{"compound": "O vacancy in the vicinity of the a-InGaZnO₄/a-SiO₂ interface", "system": "z = 5.6 Å into amorphous SiO₂, with z = 0 at interface 1", "method": "TASK", "remark": "one site in one model; shallow levels aren't counted", "thermodynamically stable charge state with EF at the valence band maximum of amorphous InGaZnO₄ [e]": 2, "thermodynamically stable charge state for EF at the a-InGaZnO₄ CBM [e]": 1}
{"compound": "oxygen vacancy with incorporated hydrogen near the interface between amorphous Al₂O₃ and the amorphous InGaZnO₄ beneath it", "system": "z = 0.7 Å into amorphous InGaZnO₄, with z = 0 at interface 2", "method": "HISS", "remark": "one site in one model; shallow levels aren't counted; the passivant doesn't stay bonded at the defect", "thermodynamically stable charge state with EF at the valence band maximum of amorphous InGaZnO₄ [e]": 3, "thermodynamically stable charge state for EF at the a-InGaZnO₄ CBM [e]": 1}